Calculated properties

Within r2SCAN+rVV10, the band of the bend of OH bonded to two Hf (the 3rd highest in wavenumber of 4 such; 2 modes per cell) at the reacting site before the step O-H* + (O)2HfCl2* → (O)3HfCl* + HCl (earlier: HfCl4 binds at O-H and loses Cl as HCl, then the grafted group loses Cl as HCl to another O-H; one surface proton had also moved) on hydroxylated m-HfO2(001) surface at a bridging OH coverage of 7.6 nm⁻² (A_cell = 1.1 nm²) (remark: such values missed their lab check in r2SCAN+rVV10) is found to have a position of the band's lowest-lying mode in the harmonic approximation of 710 cm-1 and a highest harmonic normal-mode frequency within the band of 733 cm-1. Within transition-state theory with Eckart tunneling on PBE0-D3(BJ)//ωB97X-D3(BJ), the gas-phase reaction between Ti(N(CH3)2)4 and SiH(CH3)3 that forms TiH(N(CH3)2)3 and Si(CH3)3(N(CH3)2) (remark: not checked against measurements; a lower saddle may exist) is found to have a log10 k at 100 °C (high-pressure limit, k in cm³ molecule⁻¹ s⁻¹) of -26.9, a log10 k at 200 °C (high-pressure limit, k in cm³ molecule⁻¹ s⁻¹) of -24.7, a log10 k at 300 °C (high-pressure limit, k in cm³ molecule⁻¹ s⁻¹) of -23.3 and a log10 k at 400 °C (high-pressure limit, k in cm³ molecule⁻¹ s⁻¹) of -22.3. An O atom (bonded to 1 In, 1 Ga and 1 Zn; 2.96 Å from the defect) at an O vacancy (charge 0; the missing O was bonded to 1 In and 2 Zn; nearest metals Zn at 1.8 Å, In at 1.8 Å, Zn at 1.8 Å, In at 3.4 Å and In at 3.4 Å) in amorphous phase of In-Ga-Zn-O with 1:3:2 cation stoichiometry was studied in r²SCAN (remark: such values missed their lab check; a learned potential made the glass), where its C_Q(¹⁷O) equals 4.60 MHz and its ηQ equals 0.79. Within PBEsol, HfO2:(Sr,Ta) in the polar Pca2₁ phase, on 6.25% and 12.5% of cation sites respectively (fully relaxed, one Hf26Ta4Sr2O64 special quasirandom structure (SQS), single-domain, x_1 along the long axis and x_3 along P, with P referenced to fluorite) (remark: not checked against measurements) is found to have a C11 of 332 GPa, a C22 of 371 GPa, a C33 of 378 GPa, a C23 of 130 GPa, a C13 of 110 GPa and a C12 of 133 GPa. An O atom (bonded to 2 In and 1 Ga; 3.81 Å from the defect) at an O vacancy holding one H (charge -1; as H on metal; the missing O was bonded to 2 In, 1 Ga and 1 Zn; nearest metals Ga at 2.1 Å, In at 2.1 Å, Zn at 2.5 Å, In at 2.5 Å and In at 3.6 Å) in amorphous phase of In-Ga-Zn-O with 3:2:1 cation stoichiometry was studied in r²SCAN (remark: not checked against measurements; a learned potential made the glass; metals trap two of the electrons, and in HSE06 such forms are almost never as stable as charge +1; includes a lasting rearrangement of the glass; without the cell's charged background, about 0.2 eV higher per unit of positive charge; with the core hole its sign may differ), where its initial-state ΔBE(O 1s) vs. the O mean in the defect-free film equals 0.05 eV and its O 1s binding energy shift in the initial-state approximation, relative to the same atom without the defect equals -0.48 eV. Vacancy-assisted Pd migration in HfN in Fm-3m, #225 (on the N sublattice, in a pair with one N vacancy) was studied in RPBE on r2SCAN geometries (remark: not checked against measurements; activation energies built on it missed their lab check), where its Em (3D) equals 3.02 eV and its peak energy of the highest impurity–vacancy exchange step, measured from the most strongly bound impurity–vacancy pair equals 2.70 eV. Cl_Si in Si (charge 0, spin 1/2, about C1 symmetry, nucleus: Si with 4 Si at 2.35 to 2.36 Å, 3.63 Å from the atom with the most spin) was studied in r2SCAN on HSE06 geometries (remark: may be spin-contaminated; the isotropic part lacks core polarization), where its isotropic ²⁹Si hyperfine parameter A_iso equals -41.3 MHz and its ²⁹Si anisotropic HFCC A_aniso (A∥ = A_iso + 2A_aniso) equals -3.35 MHz. Within HISS, Hg_Al in alpha-Al2O3 in R-3c, #167 (net magnetization 1 μB (q = +2), 2 μB (q = +1)) (remark: the carrier changes its orbital on the way; from an extrapolated curve; such barriers missed their lab check, and real ones can be far lower) is found to have a classical hole capture barrier at charge +1 from the configuration coordinate diagram of 0.05 eV. Vacancy-assisted Sc migration in TiC in Fm-3m, #225 (substitutional on the Ti site, paired with a Ti vacancy, chemical potentials limited by the elemental phases or spontaneous vacancy formation, competing compounds neglected) was studied in RPBE on r2SCAN geometries (remark: the same calculation in r2SCAN missed its lab check; an upper bound; a lower path may be missing; diffusion in real samples may be far faster), where its activation energy for diffusion including vacancy formation in the titanium-rich limit equals 9.65 eV and its activation energy for diffusion including vacancy formation in the carbon-rich limit equals 9.15 eV. polar orthorhombic (Pca21) HfO2 with Ce on 6.25% of the cation sites (+1% biaxially strained (001) film, disorder represented by a single Hf30Ce2O64 SQS, concerted polarization flip along the tetragonal pathway) was studied in r2SCAN+rVV10 (remark: this method missed its lab check; the tetragonal structure is distorted; real films switch at far lower fields), where its theoretical intrinsic coercivity from the steepest slope of the polarization-reversal path, forward equals 14.2 MV/cm and its intrinsic coercive field for backward switching, from the steepest slope of the energy path equals 17.0 MV/cm. Within optB88-vdW on rev-vdW-DF2 geometries, an ordered monolayer of the thiol C12H23F3S (R-SH → RS* + ½ H2, R = 12,12,12-trifluorododecyl) on bare Ag(111) surface (molecules packed at 3.47 per nm², 1 to a cell) (remark: not checked against measurements; noisy by about 0.05 eV) is found to have a bare-substrate work function of 4.82 eV. Within rev-vdW-DF2, Rh(acac) adsorbed on Rh(100) (acac: acetylacetonate) (remark: this method missed its lab check) is found to have a formation energy w.r.t. Rh(s) + CH4(g) + H2O(g) + H2(g) of 4.46 eV. The reaction In (adatom) + Si (top layer) → In (top layer) + Si (adatom) (an adatom's exchange into the top layer) on clean silicon (001) 2×1 surface under an equibiaxial in-plane strain of +3.0% (lateral cell area of 2.51 nm²) was studied in rev-vdW-DF2//r2SCAN+rVV10 (remark: not checked against measurements; a bare dimer is flat rather than buckled in some state; its electronic state is in doubt; on this stretched face a flat dimer may be lower), where its energy of the products relative to the reactants equals 0.92 eV and its reaction energy to the product, at the best site found equals 0.74 eV. An O atom (neighbours Ga at 1.83 Å (which has 4 O), Ga at 1.97 Å (5 O), In at 2.07 Å (4 O); 2.43 Å from the defect) at an O vacancy holding one H (charge +1; as H on metal; the missing O was bonded to 1 In and 2 Ga; nearest metals Ga at 1.7 Å, In at 2.2 Å, Ga at 2.8 Å, Ga at 3.0 Å and Ga at 3.3 Å) in amorphous oxide of In and Ga in the atomic ratio 1:5 was studied in r2SCAN ΔSCF (remark: not checked against measurements; a learned potential made the glass; includes a lasting rearrangement of the glass; without the cell's charged background, about 0.2 eV higher per unit of positive charge), where its O 1s binding energy relative to the average for oxygen in the defect-free film equals 0.44 eV. Within ωB97X-D3(BJ), the vapor-phase conversion of CuI into CuH(OH)I via H2O oxidative addition (remark: a species has a lower, rearranged form; a species is a high-lying triplet, not what would really form) is found to have an oxygen–hydrogen distance across the broken bond in the product of 3.29 Å, a residual O···H Mayer bond order in the product after cleavage of that bond of 0.02, a d(Cu–O) of the new bond in the product of 1.77 Å, a Mayer bond order (MBO) of the newly formed Cu–O bond in the product of 0.97, a d(Cu–H) of the new bond in the product of 1.64 Å and a Mayer bond order (MBO) of the newly formed Cu–H bond in the product of 0.60. Within PBEsol, a single Ir adatom at a close-packed step of Pt(100) (remark: the same calculation in r2SCAN+rVV10 missed its lab check on barriers; the adatom is metastable, as it's lower once it enters or rearranges the surface; functionals disagree on its spin) is found to have a terrace migration energy for hopping, upper terrace of 1.442 eV, a step-edge diffusion barrier (hopping along the step's foot) of 1.013 eV, a step-descent barrier by hopping, from the upper step edge of 1.599 eV, a step-edge (Ehrlich–Schwoebel) barrier for interlayer hopping, descent saddle minus terrace saddle of 0.102 eV, a step-down diffusion barrier via atomic exchange, relative to the upper-edge site of 0.589 eV and a step-edge (Ehrlich–Schwoebel) barrier for interlayer exchange, descent saddle minus terrace saddle of -0.908 eV. Within r²SCAN, a Zn atom (bonded to 4 O; 2.46 Å from the defect) at interstitial H (charge +1; as a hydroxyl; nearest metals Zn at 2.3 Å, Zn at 2.5 Å, Zn at 2.5 Å, Zn at 2.6 Å and Zn at 2.7 Å) in amorphous oxide of Ga and Zn in the atomic ratio 1:5 (remark: such values missed their lab check; a learned potential made the glass) is found to have a ⁶⁷Zn NQCC (C_Q) of -26.4 MHz and a ηQ of 0.48. Cd on Ga's site next to a vacancy of Ga in zinc-blende GaP in F-43m (in its lowest form at each charge) was studied in r²SCAN (remark: the pair may not be bound; not checked against measurements), where its (3-/4-) transition level above the valence band equals 1.47 eV, its pressure coefficient of the energy separation from the VBM up to the (-3/-4) level equals 15 meV/GPa and its rate of change with pressure of EC − ET for the (-3/-4) level equals -34 meV/GPa. C on O's site next to Si on Hf's site in HfZrO4 in Pc (polar orthorhombic phase, Hf and Zr in alternate (001) planes, charge +1, spin 1/2, on the O site with 2 Hf and 1 Zr at a mean 2.11 Å, about C1 symmetry, nucleus: C with 1 O at 1.44 Å, 1 Si at 1.85 Å and 1 Zr at 2.45 Å, part of the defect and with the most spin) was studied in r2SCAN on HSE06 geometries (remark: in a test radical the isotropic part was over 25% off the all-electron value), where its isotropic ¹³C hyperfine coupling constant equals 172 MHz and its axial component b of the carbon-13 hyperfine tensor (A∥ = a + 2b) equals 71.8 MHz. Within HSE06-D3(BJ)//r2SCAN+rVV10, the reaction N-SiF3* + NH3 → N-SiF2(NH2)* + HF (co-reactant's ligand exchange; following N-H* + SiF4 → N-SiF3* + HF; the grafted Si is bonded to one NH of the surface) on β-Si3N4(0001) slab with 6.0 NH2 and 6.0 NH surface sites per nm² (lateral cell size 1.50 nm²) (remark: not checked against measurements) is found to have an E_ads before reaction (negative = bound) of -0.51 eV, a reaction energy after byproduct desorption, relative to the separated reactants of 0.80 eV, an E(adsorbed products before desorption) − E(separated reactants) of 0.03 eV and a volatile by-product desorption energy of 0.77 eV. Within DD-PBE0 on HSE06 geometries, the (O_As–Te_As) defect complex in GaAs (charge +1, spin 1/2, about C1 symmetry, nucleus: As with 4 Ga at 2.44 to 2.46 Å, 2.46 Å from the atom with the most spin) (remark: this charge is never the stable one; the isotropic part lacks core polarization) is found to have a Fermi contact hyperfine constant of ⁷⁵As of 70.1 MHz and an axial hyperfine interaction parameter b for ⁷⁵As (where A∥ = a + 2b) of 13.6 MHz. Within r2SCAN+rVV10, the band of the Si-O stretch of OH bonded to Si (mixed with the motion of the slab's own bonds; the lower in wavenumber of 2 such; 2 modes per cell) at the reacting site before the step O-HfCl3* + O → O-HfOCl2* + Cl (earlier: HfCl4 binds at O-H and loses Cl as HCl) on α-cristobalite SiO2(101) surface with 4.9 single silanol groups per nm² (A_cell = 1.6 nm²) (remark: such values missed their lab check in r2SCAN+rVV10) is found to have a harmonic vibrational frequency (intensity-weighted average) of 917 cm-1 and a ν̃_harm with H replaced by ²H of 918 cm-1. A Zn atom (bonded to 4 O at 1.96 to 2.15 Å) in amorphous In-Zn oxide (In:Zn = 1:3) (defect-free, quenched sample 5) was studied in LAK on r2SCAN geometries (remark: such values missed their lab check; a learned potential made the glass), where its ⁶⁷Zn NQCC (C_Q) equals 22.1 MHz. Within r2SCAN+rVV10, a shorted capacitor of polar (Pca21) Hf0.5Zr0.5O2 (001) between W(110) electrodes (8 cation planes thick, ordered alloy, bcc W strained to fit the film, abrupt single-domain model, polarization counted from cubic fluorite, with Pt in place of the metal of the electrode's first plane at its top interface) (remark: not checked against measurements; an electrode reconstructed) is found to have a polarisation-induced change in mean electron barrier Δφn (both interfaces, up state minus down state) of 0.28 eV, a [E(P↑) − E(P↓)]/A of -1.10 J/m^2 and a top electrode (TE) bias at which neither polarisation direction is energetically favoured (first-order approximation) of 0.89 V. P_i in MgZnO2 in Pmc2_1, #26 (ordered phase of the alloy) was studied in r2SCAN with HSE06 band edges (remark: a lower state may be missing; the host's gap may be too narrow), where its (+/0) donor level above the valence band equals 2.57 eV and its (+/0) donor level below the conduction band equals 1.29 eV. As in place of one Ti atom 4.2 Å below the Si-terminated C49-TiSi2(021) surface (axes a < c < b) was studied in rev-vdW-DF2 (remark: the real surface would probably be partly covered by its own adatoms), where its height of the arsenic atom over the uppermost atoms of the pristine surface equals -3.69 Å, its distance of As from the ideal lattice position equals 0.68 Å, its As–Si nearest-neighbour distance equals 2.40 Å, its As–Ti nearest-neighbour distance equals 2.82 Å, its q_Bader(As) equals -0.49 e and its maximum host-atom displacement equals 0.27 Å. Within RPBE//rev-vdW-DF2, the reaction WCl5* → WCl4* + Cl* on Si-terminated tetragonal WSi2(112) precovered with 4.8 CH3 per nm² (1.24 nm² cell) (remark: the surface itself rearranges; the layer rearranges into a higher form than its reference, and a lower one may exist; getting through the layer probably has a higher barrier; it binds differently on the clean surface) is found to have a coverage-induced shift of the transition-state energy from its clean-surface value, both relative to the gas phase of 3.86 eV. Within r²SCAN, an O atom (bonded to 4 Ga; 3.46 Å from the defect) at interstitial H (charge -1; as H on metal; nearest metals Ga at 1.6 Å, Ga at 1.8 Å, Ga at 2.8 Å, Ga at 2.9 Å and Ga at 3.0 Å) in a-Ga2O3 (remark: such values missed their lab check; a learned potential made the glass; usually not the lowest form at this charge) is found to have a C_Q(¹⁷O) of 3.29 MHz and a ηQ of 0.74. Within rev-vdW-DF2 on r2SCAN+rVV10 geometries, one N2 molecule in Nb2O5 (amorphous) (at one cell's bottleneck, in a ring of 5 Nb and 5 O atoms, centred 1.98 Å from the nearest atom of the undisturbed glass, closest contact N to O 2.29 Å) (remark: not checked against measurements; a learned potential made the glass; bonds of the glass change) is found to have an activation energy for permeation, from the gas phase to the top of the easiest path through the glass of 2.63 eV and a migration energy Em (deepest site to the peak of the lowest-barrier path across the glass) of 2.43 eV. A C atom (in C2H6InO3; bonded to 3 H and In) of the adsorbed product of the step O-InMe2* + O3 → O-InMe(CH2-OOOH)* (earlier: InMe3 binds at O-H and loses Me as CH4) on hydroxylated bixbyite In2O3(111) surface with 3.4 bridging OH groups per nm² (surface coverage 0.56 nm⁻²) was studied in HSE06 ΔSCF on r2SCAN+rVV10 geometries (remark: not checked against measurements; the product may have lower forms), where its C 1s core-electron binding energy shift (ΔCEBE) from C attached to 3 H and one In in gaseous Me3In equals -0.52 eV. Within HISS, the (Mg_Si–F_i) defect complex in 4H-SiC (at the k site of Si, total magnetic moment 1 μ_B for q = 0 and 0 μ_B for q = -1) (remark: such barriers missed their lab check, and real ones can be far lower) is found to have a classical barrier for electron capture at charge state 0 (configuration-coordinate diagram) of 2.37 eV, a Marcus electron-capture barrier, q = 0 of 1.14 eV and a Marcus barrier height for hole trapping at the defect with charge -1 of 0.26 eV. Within ωB97M-V/SMD//B3LYP-D4, the attack of HF(aq) that breaks the Si–N bond of SiF3-N(SiH3)2 (a cluster representing silicon nitride) (with 2 extra explicit water molecules and 1 M etchant, via an associative route) (remark: this method missed its lab check; no saddle was found, so a constrained structure stands in for it) is found to have a relative Gibbs energy of TS4 (Si-N bond breaking, 25 °C, separated reactants set to zero) of -8.1 kJ/mol.